First-principles data

formula, space group, system, method, density of states within about 0.2 eV of the Fermi level [states/eV per atom]
4Hb-tantalum(IV) sulfide, -, "nanosheet, 2 layers", DFT (LDA), 0.619
(110)-oriented Al3Ru2Zn surface, P4/mmm, 8.8 Å film, DFT (PBEsol), 0.383
Hf2TaTe6, C2/m, "sheet, 2 layers", DFT (LDA), 0.448
aluminum, -, "thin (001)-oriented layer, about 12 Å thick", DFT (r2SCAN), 0.401